First-principles data

At the DFT (r2SCAN) level, Ba5 La1 Pt4 (space group C2/m) shows an interband contribution to ε_2 at 0.5 eV of 39, an interband contribution to ε_2 at 0.75 eV of 31, an interband contribution to ε_2 at 1 eV of 19, an interband contribution to ε_2 at 1.25 eV of 14, an interband contribution to ε_2 at 1.5 eV of 11 and an interband contribution to ε_2 at 2 eV of 7.6. According to DFT (r2SCAN), Ga2 Pt2 Y1 (space group I4/mmm) has an interband contribution to ε_2 at 3 eV of 9.8 and an interband contribution to ε_2 at 5 eV of 6.3. At the DFT (r2SCAN) level, Ba2 In2 Rh1 (space group C2/m) shows an interband contribution to ε_2 at 3 eV of 8.0 and an interband contribution to ε_2 at 5 eV of 4.4. According to DFT (r2SCAN), Ba2 Rh4 Si5 (space group Cmcm) has an interband contribution to ε_2 at 0.5 eV of 24, an interband contribution to ε_2 at 0.75 eV of 21, an interband contribution to ε_2 at 1 eV of 21, an interband contribution to ε_2 at 1.25 eV of 21, an interband contribution to ε_2 at 1.5 eV of 20 and an interband contribution to ε_2 at 2 eV of 19.